amorphous HfO2 with 6.7 OH per nm², reaction O-H* + Hf(NMe2)4 → O-Hf(NMe2)3* + HNMe2 (Hf(NMe2)4 = tetrakis(dimethylamido)hafnium) at a full inhibitor layer of trimethoxy(phenyl)silane (bound by SiPh(OMe)3 + H* → SiC8H11O2* + CH4O; 2.5 per nm²), less one molecule per cell,, 1.19 nm² cell, gas at 10 Pa
functional: transition-state theory on HSE06-D3(BJ)//r²SCAN+rVV10
remark: not checked against measurements; a higher saddle may lie on the way; a surface atom is drawn up, over an unknown barrier; an unconfirmed saddle; one patch of a glass that a learned potential made; the reference layer relaxed to a lower form; with estimated vibrations
Arrhenius activation energy of the reaction from the adsorbed state (250 °C): 1.08 eV
log10 of the rate constant of the reaction from the adsorbed state in s⁻¹ (250 °C): -0.2
log10 of the reverse rate constant in s⁻¹ (250 °C): 8.7
log10 of the reaction probability per collision (250 °C): -10.2

amorphous SiO₂ with 4.1 OH/nm², reaction [CH3O3S]* + HfCp(NMe2)3 → NMe2* + [CH3O3S]Hf(C5H5)(NMe2)2 (HfCp(NMe2)3 = (cyclopentadienyl)tris(dimethylamido)hafnium) at a full inhibitor layer of methanesulfonic acid (bound by MeSO3H + OH* → CH3SO3* + H2O; 3.4 per nm²), 1.45 nm² supercell, gas pressure 10 Pa
functional: transition-state theory on ωB97M-V//r²SCAN+rVV10
remark: not checked against measurements; an unconfirmed saddle; one patch of a glass that a learned potential made; the slab has a lower form; with estimated vibrations
Arrhenius activation energy of the reaction from the adsorbed state (250 °C): 1.25 eV
log10 of the rate constant of the reaction from the adsorbed state in s⁻¹ (250 °C): -1.8
log10 of the reverse rate constant in s⁻¹ (250 °C): -5.8
log10 of the reaction probability per collision (250 °C): -13.8

amorphous Al₂O₃ slab terminated by 7.2 F per nm², reaction F* + RuO4 → RuO4F* (bound by one of its O in the place of that F), 1.11 nm² supercell, gas pressure 10 Pa
functional: transition-state theory on HSE06-D3(BJ)//r²SCAN+rVV10
remark: r2SCAN+rVV10 missed its lab check on sticking probabilities; one patch of a glass that a learned potential made; the slab has a lower form
Arrhenius activation energy of the reaction from the adsorbed state (250 °C): 1.09 eV
log10 of the rate constant of the reaction from the adsorbed state in s⁻¹ (250 °C): 1.6
log10 of the reverse rate constant in s⁻¹ (250 °C): 10.2
log10 of the forward rate per site in s⁻¹, ignoring the reverse reaction (250 °C): -2.5

NH₂/NH-terminated amorphous Si₃N₄ (4.3 NH₂/nm², 4.3 NH/nm²), reaction N-H* + Hf(MeCp)2Me(OMe) → N-Hf(MeCp)2(OMe)* + CH4 (Hf(MeCp)2Me(OMe) = methoxo(methyl)bis(methylcyclopentadienyl)hafnium) at a full inhibitor layer of butanal (bound by butanal → C4H8O*; 0.9 per nm²), 1.16 nm² supercell, gas pressure 10 Pa
functional: transition-state theory on r²SCAN+rVV10
remark: not checked against measurements; its edge-sharing tetrahedra may be unusually reactive; one patch of a glass that a learned potential made; the slab has a lower form; with estimated vibrations
Arrhenius activation energy of the reaction from the adsorbed state (250 °C): 0.95 eV
log10 of the prefactor of the reaction from the adsorbed state in s⁻¹ (250 °C): 10.9
log10 of the rate constant of the reaction from the adsorbed state in s⁻¹ (250 °C): 1.7
log10 of the reverse rate constant in s⁻¹ (250 °C): -3.7
log10 of the reaction probability per collision (250 °C): -7.8

bare Ru(0001) slab, reaction phenol → OPh* + H* (by O-H scission), 1.01 nm² supercell, gas pressure 10 Pa
functional: transition-state theory on r²SCAN+rVV10
remark: this method missed its lab check on sticking probabilities
Arrhenius activation energy of the reaction from the adsorbed state (250 °C): 0.25 eV
log10 of the prefactor of the reaction from the adsorbed state in s⁻¹ (250 °C): 12.8
log10 of the rate constant of the reaction from the adsorbed state in s⁻¹ (250 °C): 10.4
log10 of the reverse rate constant in s⁻¹ (250 °C): 1.7
log10 of the reaction probability per collision (250 °C): 0.0

bare Mo(110) slab, reaction Mo(CO)6 → Mo(CO)5* + CO* at a full inhibitor layer of butanoic acid (bound by nPrCOOH → C4H7O* + O* + ½ H2; 3.9 per nm²), less one molecule per cell,, 1.54 nm² supercell, gas pressure 10 Pa
functional: transition-state theory on optB88-vdW//r²SCAN+rVV10
remark: not checked against measurements; a higher saddle may lie on the way; from a constrained structure, not a true saddle; with estimated vibrations
Arrhenius activation energy of the reaction from the adsorbed state (250 °C): 0.25 eV
log10 of the rate constant of the reaction from the adsorbed state in s⁻¹ (250 °C): 10.6
log10 of the reverse rate constant in s⁻¹ (250 °C): 6.4
log10 of the forward rate per site in s⁻¹, ignoring the reverse reaction (250 °C): 2.2

Cu₂O(100) with a bridging OH density of 5.6 nm⁻², as a model of the native oxide on Cu, reaction O-H* + HfCl4 → O-HfCl3* + HCl at a full inhibitor layer of (dimethylamino)trimethylsilane (bound by SiMe3(NMe2) + H* → SiC3H9* + C2H7N; 2.8 per nm²), less one molecule per cell,, 1.43 nm² supercell, gas pressure 10 Pa
functional: transition-state theory on HSE06-D3(BJ)//r²SCAN+rVV10
remark: not checked against measurements; with estimated vibrations
Arrhenius activation energy of the reaction from the adsorbed state (250 °C): 0.99 eV
log10 of the rate constant of the reaction from the adsorbed state in s⁻¹ (250 °C): 3.6
log10 of the reverse rate constant in s⁻¹ (250 °C): 11.0
log10 of the reaction probability per collision (250 °C): 0.0

OH-passivated 4H-SiC(0001) (one Si–OH bond per topmost Si), reaction Mo(CO)6 → Mo(CO)5* + CO, 0.98 nm² supercell, gas pressure 10 Pa
functional: transition-state theory on HSE06-D3(BJ)//r²SCAN+rVV10
remark: r2SCAN+rVV10 missed its lab check on sticking probabilities; on the hexagonally stacked one of this polytype's two terraces
Arrhenius activation energy of the reaction from the adsorbed state (250 °C): 1.43 eV
log10 of the rate constant of the reaction from the adsorbed state in s⁻¹ (250 °C): -0.5
log10 of the reverse rate constant in s⁻¹ (250 °C): 6.7
log10 of the reaction probability per collision (250 °C): -13.9

amorphous Si2N2O with 1.7 NH2, 3.4 OH and 3.4 NH per nm², reaction AsH3 → AsH2* + H* (with the H going to the surface's N or O, opening one of the surface's Si-N bonds), 1.18 nm² cell, gas at 10 Pa
functional: transition-state theory on ωB97M-V//r²SCAN+rVV10
remark: r2SCAN+rVV10 missed its lab check on sticking probabilities; its edge-sharing tetrahedra may be unusually reactive; one patch of a glass that a learned potential made; the slab has a lower form
Arrhenius activation energy of the reaction from the adsorbed state (250 °C): 1.95 eV
log10 of the rate constant of the reaction from the adsorbed state in s⁻¹ (250 °C): -7.3
log10 of the reverse rate constant in s⁻¹ (250 °C): -3.3
log10 of the forward rate per site in s⁻¹, ignoring the reverse reaction (250 °C): -15.3

bare Cu(111) slab, reaction Hf(NMe2)4 → C8H23HfN4* + H* (by C-H scission; Hf(NMe2)4 = tetrakis(dimethylamido)hafnium) at a full inhibitor layer of 1-octanethiol (bound by OctSH → C8H17S* + ½ H2; 6.1 per nm²), less one molecule per cell,, 1.48 nm² supercell, gas pressure 10 Pa
functional: transition-state theory on r²SCAN+rVV10
remark: not checked against measurements; from a constrained structure, not a true saddle; with estimated vibrations
Arrhenius activation energy of the reaction from the adsorbed state (250 °C): 4.45 eV
log10 of the prefactor of the reaction from the adsorbed state in s⁻¹ (250 °C): 9.9
log10 of the rate constant of the reaction from the adsorbed state in s⁻¹ (250 °C): -32.9
log10 of the reaction probability per collision (250 °C): -47.3

native oxide of Co metal (wurtzite CoO(0001) model, 5.7 bridging OH groups per nm²), reaction OH* + BuSH → SBu* + H2O (BuSH = butanethiol), 1.40 nm² supercell, gas pressure 10 Pa
functional: transition-state theory on HSE06-D3(BJ)//r²SCAN+rVV10
remark: r2SCAN+rVV10 missed its lab check on sticking probabilities; includes a rearrangement of the surface
Arrhenius activation energy of the reaction from the adsorbed state (250 °C): 0.09 eV
log10 of the rate constant of the reaction from the adsorbed state in s⁻¹ (250 °C): 11.6

bare Co(0001), reaction MoCl5 → MoCl5* (between the inhibitors) at a full inhibitor layer of acetic acid (bound by AcOH → C2H3O2* + ½ H2; 6.8 per nm²), less one molecule per cell,, 1.47 nm² cell, gas at 10 Pa
functional: transition-state theory on r²SCAN+rVV10
remark: not checked against measurements; from a constrained structure, not a true saddle; the adsorbed precursor is ionized, so this holds only at about one per cell; the inhibitors move aside, over an unknown barrier; the top may be a constrained point on the way into the layer; with estimated vibrations
Arrhenius activation energy of the reaction from the adsorbed state (400 °C): 0.30 eV
log10 of the prefactor of the reaction from the adsorbed state in s⁻¹ (400 °C): 12.2
log10 of the rate constant of the reaction from the adsorbed state in s⁻¹ (400 °C): 9.9
log10 of the forward rate per site in s⁻¹, ignoring the reverse reaction (400 °C): 4.1

bare TiN(100) surface, reaction Ru(EtCp)(dmpd) → Ru(dmpd)* + EtCp* (Ru(EtCp)(dmpd) = (2,4-dimethylpentadienyl)(ethylcyclopentadienyl)ruthenium) at a full inhibitor layer of 3-hexyne (bound by hexyne → C6H9* + ½ H2; 2.8 per nm²), 1.78 nm² supercell, gas pressure 10 Pa
functional: transition-state theory on r²SCAN+rVV10
remark: not checked against measurements; a surface atom is drawn up, over an unknown barrier; from a constrained structure, not a true saddle; with estimated vibrations
Arrhenius activation energy of the reaction from the adsorbed state (250 °C): 4.95 eV
log10 of the prefactor of the reaction from the adsorbed state in s⁻¹ (250 °C): 13.9
log10 of the rate constant of the reaction from the adsorbed state in s⁻¹ (250 °C): -33.8
log10 of the reaction probability per collision (250 °C): -45.6

amorphous InGaZnO4 with 6.9 OH per nm², reaction HfCl4 → HfCl3* + Cl* at a full inhibitor layer of (dimethylamino)trimethylsilane (bound by SiMe3(NMe2) + H* → SiC3H9* + C2H7N; 3.4 per nm²), less one molecule per cell,, 1.16 nm² cell, gas at 10 Pa
functional: transition-state theory on optB88-vdW//r²SCAN+rVV10
remark: not checked against measurements; from a constrained structure, not a true saddle; one patch of a glass that a learned potential made; the slab has a lower form; the top may be a constrained point on the way into the layer; with estimated vibrations
Arrhenius activation energy of the reaction from the adsorbed state (250 °C): 0.23 eV
log10 of the rate constant of the reaction from the adsorbed state in s⁻¹ (250 °C): 9.9
log10 of the reverse rate constant in s⁻¹ (250 °C): 0.0
log10 of the forward rate per site in s⁻¹, ignoring the reverse reaction (250 °C): 2.7

bare W(110) slab, reaction Hf(NMe2)4 → C8H23HfN4* + H* (by C-H scission; Hf(NMe2)4 = tetrakis(dimethylamido)hafnium) at a full inhibitor layer of CF3COOH (bound by CF3COOH → C2OF3* + O* + ½ H2; 3.4 per nm²), less one molecule per cell,, 1.48 nm² supercell, gas pressure 10 Pa
functional: transition-state theory on rev-vdW-DF2//r²SCAN+rVV10
remark: not checked against measurements; the adsorbed precursor is ionized, so this holds only at about one per cell; with estimated vibrations
Arrhenius activation energy of the reaction from the adsorbed state (250 °C): 0.04 eV
log10 of the rate constant of the reaction from the adsorbed state in s⁻¹ (250 °C): 8.2

Si(100) (2×1) reconstructed surface with every dimer atom capped by one Cl, reaction Cl* + SiH4 → H* + SiH3Cl, 1.18 nm² supercell, gas pressure 10 Pa
functional: transition-state theory on optB88-vdW//r²SCAN+rVV10
remark: r2SCAN+rVV10 missed its lab check on sticking probabilities
Arrhenius activation energy of the reaction from the adsorbed state (250 °C): 1.52 eV
log10 of the rate constant of the reaction from the adsorbed state in s⁻¹ (250 °C): -4.2
log10 of the reverse rate constant in s⁻¹ (250 °C): 0.2
log10 of the reaction probability per collision (250 °C): -16.4

m-ZrO₂(1̄11) hydroxylated with 4.5 bridging OH nm⁻², reaction O-H* + MoCp2H2 → O-MoH2(C5H5)* + CpH (MoCp2H2 = bis(cyclopentadienyl)dihydridomolybdenum), 1.33 nm² supercell, gas pressure 10 Pa
functional: transition-state theory on ωB97M-V//r²SCAN+rVV10
remark: r2SCAN+rVV10 missed its lab check on sticking probabilities; includes a rearrangement of the surface; its electronic state is in doubt
Arrhenius activation energy of the reaction from the adsorbed state (250 °C): 1.96 eV
log10 of the rate constant of the reaction from the adsorbed state in s⁻¹ (250 °C): -6.2

bare Pt(111) slab, reaction BuPO3H2 → O2P(OH)Bu* + H* (by O-H scission; BuPO3H2 = butylphosphonic acid), 1.07 nm² supercell, gas pressure 10 Pa
functional: transition-state theory on rev-vdW-DF2//r²SCAN+rVV10
remark: this method missed its lab check on sticking probabilities; its electronic state is in doubt
Arrhenius activation energy of the reaction from the adsorbed state (250 °C): 0.57 eV
log10 of the rate constant of the reaction from the adsorbed state in s⁻¹ (250 °C): 7.2
log10 of the reverse rate constant in s⁻¹ (250 °C): 9.1
log10 of the reaction probability per collision (250 °C): -0.2